NbHfCS [P-3m1] was studied in DFT (LDA) (remark: doubtful: it includes the strain energy of another functional's geometry), where its ΔE relative to the P-6m2 configuration equals 6.887 meV per atom. La<sub>2</sub>S<sub>2</sub>HF [Ama2] was studied in r2SCAN+SOC (remark: doubtful: it includes the strain energy of another functional's geometry), where its ΔE relative to the P-6m2 configuration equals 0.324 meV per atom.